We ran PBEsol (partly with r2SCAN force constants) + T-matrix and Boltzmann transport on Mn at the C position in 3C-SiC (space group F-43m, no. 216) (charge +1, 2 unpaired electrons, Mn relaxed off the site, like an interstitial beside a vacancy, no free-carrier scattering) (remark: the same calculation in r2SCAN missed its lab check on dopants that give free carriers; the defect's scattering is probably a little low; leaves out scattering by the defect's spin or reorientation; may not be converged in the phonon mesh; rough, as it's largely extrapolated to long waves; from a small supercell, whose images affect the defect strongly) and found that its lattice thermal conductivity at 300 K (1e21 defects/cm³) is 62.0 W/(m K).